We ran HSE on C_N in an amorphous HfO2/amorphous SiO2 stack between TiN(001) electrodes with 1.7 excess O per nm² (in the electrode's outer plane at interface 1 (with the amorphous HfO2), at a site bonded to 5 Ti, 8.6×10¹³ per cm²) (remark: one site in one model; not checked against measurements) and found that its E_form at the electrode E_F vs. graphite and molecular N2 is 2.00 eV.